{"formula": "a-InGaZnO4 (cooling rate 3 K/ps)", "case": "In atom (bonded to 6 O; 3.47 Å from the defect) at interstitial H (charge -1; as H on metal; nearest metals Zn at 1.6 Å, Zn at 1.7 Å, Ga at 2.7 Å, In at 2.9 Å and In at 3.3 Å)", "xc": "LAK on r²SCAN geometries", "remark": "such values missed their lab check, which had only other elements; a learned potential made the glass; usually not the lowest form at this charge", "quadrupole coupling C_Q of ¹¹⁵In [MHz]": -278}